[r²SCAN+rVV10] MgO2H2(0001) [P-3m1] with a Cr(111) [Im-3m] overlayer (remark: this method failed a lab check: work of separation): work of separation = 1.20 J/m²
[r²SCAN+rVV10] R-3 MgPSe3(0001) on P63/mmc MoTe2(0001): work of separation = 0.305 J/m², shortest distance across = 3.97 Å, interface dipole = -0.128 eV
[r²SCAN+rVV10] ScTaO4(110) [P2/c] with a NdN(100) [Fm-3m] overlayer: work of separation = 1.04 J/m², shortest distance across = 2.02 Å, interface dipole = -1.21 eV
[r²SCAN+rVV10] CaO(100) [Fm-3m] with a V2C(111) [Pbcn] overlayer (remark: this method failed a lab check: work of separation): work of separation = 1.91 J/m²
[r²SCAN+rVV10] Ag(100) [Fm-3m] with a BaNbO3(100) [Pm-3m] overlayer: work of separation = 1.29 J/m², shortest distance across = 2.52 Å, contact potential = -1.83 eV
[r²SCAN+rVV10] CaMg2Sb2(10-11) [P-3m1] with a KCl(100) [Fm-3m] overlayer: work of separation = 0.405 J/m², shortest distance across = 2.52 Å, interface dipole = -1.54 eV
[r²SCAN+rVV10] LuMg(111) [Pm-3m] with a Ru(0001) [P6_3/mmc] overlayer: work of separation = 3.73 J/m², shortest distance across = 2.67 Å, contact potential = 2.26 eV
[r²SCAN+rVV10] NiAl(110) [Pm-3m] with an IrO2(110) [P4_2/mnm] overlayer: work of separation = 2.90 J/m², shortest distance across = 1.73 Å, contact potential = 1.15 eV
[r²SCAN+rVV10] MgSb2O6(101) [P4_2/mnm] with a ZrMo2(111) [Fd-3m] overlayer (remark: this method failed a lab check: work of separation): work of separation = 4.75 J/m²
[r²SCAN+rVV10] CuAlO2(01-12) [R-3m] with a FeCo(110) [Pm-3m] overlayer (remark: this method failed a lab check: work of separation): work of separation = 1.52 J/m²
[r²SCAN+rVV10] NdNbO4(010) [C2/c] with a GaN(11-20) [P6_3mc] overlayer: work of separation = 1.91 J/m², shortest distance across = 1.91 Å, interface dipole = 0.280 eV
[r²SCAN+rVV10] Pd(111) [Fm-3m] with an Ag(111) [Fm-3m] overlayer, fit 4: work of separation = 3.34 J/m², shortest distance across = 2.81 Å, contact potential = -0.575 eV
[r²SCAN+rVV10] SrMg2As2(0001) [P-3m1] with a CaF2(111) [Fm-3m] overlayer: work of separation = 0.471 J/m², shortest distance across = 2.08 Å, interface dipole = -0.912 eV
[r²SCAN+rVV10] P63/mmc Nd(0001) on Fm-3m CaF2(111), fit 2 (remark: this method failed a lab check: work of separation): work of separation = 0.633 J/m²
[r²SCAN+rVV10] CuZn(110) on TaN-ended Ta2N(−12−11) (ε-Fe2N structure): work of separation = 3.08 J/m², work of adhesion (at most twice the metal's surface energy) = 3.08 J/m², contact angle = 24.5 degrees, spacing = 2.09 Å
[r²SCAN+rVV10] CdSe(10-10) [P6_3mc] with a RbO(011) [Immm] overlayer: work of separation = 0.294 J/m², shortest distance across = 3.43 Å, interface dipole = -2.44 eV